Computed values

Formula	Space group	Functional	Mean density of states in a window of roughly ±0.2 eV centred on E<sub>F</sub> [states/eV per atom]
Ti4P5	I4/m	r²SCAN	0.345